r²SCAN gives NiO [R-3m] (+3% biaxial strain in the (0001) plane) a magnetic moment of 0.00 μB/atom.
GLLB-SC predicts that a 2D slab of ScSbSe2Te has an orientationally averaged effective hole mass (harmonic average) of 0.451 m_0.
PET-OMat-S (machine-learned potential) predicts that calcite-type InBO3 has an elastic tensor component C44 of 61.62 GPa, a ν_VRH of 0.297, a longitudinal acoustic velocity (polycrystalline average) of 6.767 km s⁻¹, an isotropic aggregate V_S of 3.635 km s⁻¹ and an elastic-constant Debye temperature T_D of 545.1 K.
PET-OMat-S+D3(BJ) (machine-learned potential) gives W4Se7Te [Cm] (remark: without LO-TO splitting) an ω_max(Γ) of 301 cm^-1.
PBE gives NaCo5O3F5 [Cm] (-1.5% uniaxial strain along [010]) (remark: not the ground state) a length of lattice vector a of 10.63 Å, a b-axis lattice constant of 5.903 Å, a unit-cell parameter c of 6.260 Å, a crystallographic density D_x of 4.678 g cm⁻³, an average nearest-neighbour interatomic distance of 1.976 Å and a distance from oxygen to the closest atom in its first coordination shell of 1.842 Å.
LDA gives Ti3VO8 [Cm] ((001) in-plane biaxial strain of -3%) a magnetic moment of 0.08 μB/atom.
PET-MAD-S 1.6 (machine-learned potential) gives Sn8S3Se5 [C2/m] an enthalpy of formation of -0.42 eV atom⁻¹.
SevenNet-l3i5 (machine-learned potential) predicts that TiMoCo4 [P-6m2] has a volume per atom of 12.2 Å³/atom.
PBEsol predicts that Sn2Al [I4/mmm] has a density of states N(E) averaged over approximately E_F ± 0.2 eV of 0.573 states/eV per atom.
rigid-ion Morse (force field) predicts that rutile GeO2 ((001) in-plane biaxial strain of -1%) has an energy relative to the unstrained structure of 3.068 meV atom⁻¹ and a ⟨σ_∥⟩ (tension positive) of -5.321 GPa.
PBEsol predicts that ZrSi2CGe2 [P3m1] has an enthalpy of formation of 0.12 eV atom⁻¹.
PBE+D3(BJ) predicts that CdCl2 [R-3m] ((0001) in-plane biaxial strain of +2%) has an average electron effective mass of 0.38 m_0.